First-principles data

With r2SCAN, we obtain for triclinic K3Sb4O10(BO3) in #2 a ⟨q_Bader⟩(K) of 0.88 e, a ⟨q_Bader⟩(Sb) of 3.10 e, a ⟨q_Bader⟩(B) of 2.43 e and a ⟨q_Bader⟩(O) of -1.34 e. With r2SCAN+rVV10, we obtain for orthorhombic ordered Ga1.5Al0.5Cl3 in #36 a ⟨q_Bader⟩(Ga) of 0.75 e, a ⟨q_Bader⟩(Al) of 2.46 e and a ⟨q_Bader⟩(Cl) of -0.79 e.